DFT results

According to r2SCAN, Sn at the (213̄1) twin boundary in hcp Ru (substituted for Ru where the boundary is most open, one solute atom per 0.93 nm² of grain boundary) (remark: this method missed its lab check) has a solute segregation energy, referenced to a substitutional site in bulk Ru (negative values favour segregation) of -1.15 eV.